First-principles data

formula	symmetry	system	functional	result
CaCr$_2$(PO$_4$)$_2$	P$\bar{1}$	(001) slab, terminated by half a layer of Cr over O and O and, on the other side, terminated by half a layer of Cr over O	r2SCAN+U	mean specific surface energy 0.71 J/m2; offset of occupied surface levels above the VB edge 0.15 eV; unoccupied surface-state depth (E$_c$ − E$_{ss}$) 0.99 eV; mean surface stress (f$_{xx}$ + f$_{yy}$)/2 (tension positive) 0.3 N/m
LuY$_3$O$_6$	C2	Vac$_{\mathrm{O}}$, 4c site (0.14, 0.38, 0.26)	r2SCAN with HSE06 band edges	zero-phonon line energy E$_{ZPL}$ for capture of a hole by the defect with charge +1 3.00 eV; lattice relaxation energy for hole capture by the +1 charge state 0.93 eV; avg. phonon energy (h⁺ capture at q = +1) 47 meV; lower bound to the Huang-Rhys S factor for hole capture at a centre in charge state +1 19.7; classical activation energy for non-radiative capture of a hole by the defect with charge +1 1.15 eV; emission maximum assuming radiative hole capture by a center of charge +1 2.07 eV